According to r2SCAN+rVV10, ScI<sub>2</sub>Cl (space group C2/m) has a mass density of 3.91 g/cm³, a signed distance to the hull of all other phases (positive above) of 21 meV per atom and a crystal binding energy relative to isolated atoms of 3.88 eV per atom.
According to DFT (r2SCAN), Ti<sub>2</sub>SnO<sub>6</sub> (space group P4<sub>2</sub>/mnm) has a mass density of 5.22 g/cm³, a signed distance to the hull of all other phases (positive above) of 39 meV per atom and a crystal binding energy relative to isolated atoms of 6.10 eV per atom.
At the rev-vdW-DF2 level, TeBr<sub>2</sub> (tellurium dibromide) (space group P1) shows a mass density of 4.80 g/cm³ and a signed distance to the hull of all other phases (positive above) of 26 meV per atom. When TeBr2 (phase not stated) is measured, the density is 5.24 g/cm³.
At the DFT (r2SCAN) level, InIrO4 (space group P21/c) shows a mass density of 8.73 g/cm³, a signed distance to the hull of all other phases (positive above) of 23 meV per atom, a crystal binding energy relative to isolated atoms of 4.68 eV per atom and a total density of states (TDOS) at E<sub>F</sub> of 0.16 per eV per atom.
At the r2SCAN+rVV10 level, La<sub>2</sub>PbTe (space group P4/mmm) shows a mass density of 7.28 g/cm³, a signed distance to the hull of all other phases (positive above) of -8 meV per atom, a crystal binding energy relative to isolated atoms of 4.89 eV per atom and a total density of states (TDOS) at E<sub>F</sub> of 0.28 per eV per atom.
According to DFT (r2SCAN), NaAgF<sub>2</sub> (space group R-3m) has a mass density of 5.27 g/cm³, a signed distance to the hull of all other phases (positive above) of 8 meV per atom and a crystal binding energy relative to isolated atoms of 3.47 eV per atom.
According to r2SCAN+rVV10, Ca<sub>5</sub>Al<sub>2</sub>Bi<sub>6</sub> (space group Pbam) has a mass density of 6.32 g/cm³, a signed distance to the hull of all other phases (positive above) of -6 meV per atom, a crystal binding energy relative to isolated atoms of 3.36 eV per atom and a total density of states (TDOS) at E<sub>F</sub> of 0.18 per eV per atom.
At the r2SCAN+U level, Bi<sub>2</sub>CoMnO<sub>6</sub> (space group C2/c) shows a mass density of 8.74 g/cm³ and a signed distance to the hull of all other phases (positive above) of 22 meV per atom.
According to DFT (r2SCAN), Ca<sub>2</sub>GaGeN (space group P2<sub>1</sub>/m) has a mass density of 3.89 g/cm³, a signed distance to the hull of all other phases (positive above) of -25 meV per atom and a crystal binding energy relative to isolated atoms of 3.98 eV per atom.
According to DFT (r2SCAN), alpha-V<sub>3</sub>S has a mass density of 6.15 g/cm³, a signed distance to the hull of all other phases (positive above) of 43 meV per atom, a crystal binding energy relative to isolated atoms of 4.86 eV per atom and a total density of states (TDOS) at E<sub>F</sub> of 0.76 per eV per atom.
At the DFT (r2SCAN) level, NiP4 (space group P21/c) shows a mass density of 4.02 g/cm³, a signed distance to the hull of all other phases (positive above) of 42 meV per atom, a crystal binding energy relative to isolated atoms of 3.86 eV per atom and a total density of states (TDOS) at E<sub>F</sub> of 0.46 per eV per atom.
According to DFT (r2SCAN), ordered Ge<sub>0.25</sub>Si<sub>0.75</sub> (space group P-4m2) has a mass density of 3.14 g/cm³, a signed distance to the hull of all other phases (positive above) of 8 meV per atom and a crystal binding energy relative to isolated atoms of 4.46 eV per atom.
According to DFT (r2SCAN), CaTiAs<sub>2</sub> (space group R-3m) has a mass density of 4.66 g/cm³, a signed distance to the hull of all other phases (positive above) of -12 meV per atom and a total density of states (TDOS) at E<sub>F</sub> of 0.20 per eV per atom.
According to DFT (r2SCAN), NdFeSi3 (space group I4mm) has a mass density of 5.75 g/cm³, a signed distance to the hull of all other phases (positive above) of 60 meV per atom and a total density of states (TDOS) at E<sub>F</sub> of 0.38 per eV per atom.
At the DFT (r2SCAN) level, NaSrYH<sub>6</sub> (space group P-6) shows a mass density of 3.06 g/cm³ and a crystal binding energy relative to isolated atoms of 2.94 eV per atom.
According to r2SCAN+rVV10, ordered AgI<sub>1.5</sub>Br<sub>0.5</sub> (space group P2<sub>1</sub>/m) has a mass density of 5.74 g/cm³ and a crystal binding energy relative to isolated atoms of 2.24 eV per atom.
At the DFT (r2SCAN) level, Zr2ReIn (space group Fm-3m) shows a mass density of 10.14 g/cm³, a signed distance to the hull of all other phases (positive above) of 156 meV per atom, a crystal binding energy relative to isolated atoms of 5.58 eV per atom and a total density of states (TDOS) at E<sub>F</sub> of 0.40 per eV per atom.
At the DFT (r2SCAN) level, LaRhPdGe<sub>2</sub> (space group P4/nmm) shows a mass density of 8.63 g/cm³, a signed distance to the hull of all other phases (positive above) of 2 meV per atom, a crystal binding energy relative to isolated atoms of 5.17 eV per atom and a total density of states (TDOS) at E<sub>F</sub> of 0.40 per eV per atom.
According to r2SCAN+U+rVV10, MnNbOF₅·4H₂O (space group P2₁, monoclinic) has a mass density of 2.77 g/cm³ and a signed distance to the hull of all other phases (positive above) of -5 meV per atom. Measurements on MnNbOF5(H2O)4 (orthorhombic) find a density of 2.76 g/cm³ (powder, pycnometry).
According to DFT (r2SCAN), Ag<sub>2</sub>SiF<sub>6</sub> (silver hexafluorosilicate) (space group C2/m) has a mass density of 5.08 g/cm³, a signed distance to the hull of all other phases (positive above) of -45 meV per atom and a crystal binding energy relative to isolated atoms of 4.18 eV per atom.
According to DFT (r2SCAN), ordered ZnTe<sub>0.5</sub>Se<sub>0.5</sub> (space group R3m) has a mass density of 5.46 g/cm³, a signed distance to the hull of all other phases (positive above) of 31 meV per atom and a crystal binding energy relative to isolated atoms of 2.61 eV per atom.
According to optB86b-vdW, GeSiSe<sub>3</sub> (space group C2/m) has a mass density of 4.51 g/cm³ and a signed distance to the hull of all other phases (positive above) of 49 meV per atom.
According to DFT (r2SCAN), MgBeSe<sub>2</sub> (space group I-42d) has a mass density of 3.72 g/cm³, a signed distance to the hull of all other phases (positive above) of 44 meV per atom and a crystal binding energy relative to isolated atoms of 3.80 eV per atom.
At the DFT (r2SCAN) level, Hf<sub>2</sub>Zr<sub>3</sub>In<sub>3</sub> (space group P6<sub>3</sub>/mcm) shows a mass density of 8.90 g/cm³, a signed distance to the hull of all other phases (positive above) of 39 meV per atom, a crystal binding energy relative to isolated atoms of 4.92 eV per atom and a total density of states (TDOS) at E<sub>F</sub> of 0.66 per eV per atom.